In5GaSb6 (C2/m), +2.4% shear deformation between [010] and [001] | PBE | energy difference ΔE with respect to the unstrained lattice 0.531 meV/atom | σ_shear 0.210 GPa
YScGa4N6 (Cm), +2.4% biaxial (001) strain at constant perpendicular cell length | MACE-MPA-0 (machine-learned potential) | energy difference ΔE with respect to the unstrained lattice 13.55 meV/atom | direction-averaged in-plane stress σ_ip (positive for tension) 6.571 GPa
Pb4SeS3 (Pm-3m), -1.2% biaxial strain in the (001) plane | PBE | energy difference ΔE with respect to the unstrained lattice 3.637 meV/atom | direction-averaged in-plane stress σ_ip (positive for tension) -1.768 GPa
ordered Mg0.5Zn0.5O (R-3m), +2.4% biaxial (0001) strain at constant perpendicular cell length | optB88-vdW | energy difference ΔE with respect to the unstrained lattice 13.95 meV/atom | direction-averaged in-plane stress σ_ip (positive for tension) 8.909 GPa
SnSe, nanosheet, in-plane ε_xx = ε_yy = +1.5% | PBEsol | energy difference ΔE with respect to the unstrained lattice 3.667 meV/atom | mean in-plane 2D stress (positive = tensile) 0.936 N/m
PbSn (R-3m), -3% biaxial strain in the (10-10) plane | PBE (remark: doubtful) | energy difference ΔE with respect to the unstrained lattice -0.002 meV/atom
InGaSe3, nanosheet, uniaxial strain of +1% in the sheet plane, transverse to the shortest primitive vector | PBE | energy difference ΔE with respect to the unstrained lattice 0.517 meV/atom | σ_2D (uniaxial, tensile positive) 0.653 N/m
Fe2CoNi (P4mm), ε = +4.5% along [110], all other strain components zero | PET-OMat-S (machine-learned potential) | energy difference ΔE with respect to the unstrained lattice 21.07 meV/atom | applied uniaxial stress (σ > 0 for tension) 12.69 GPa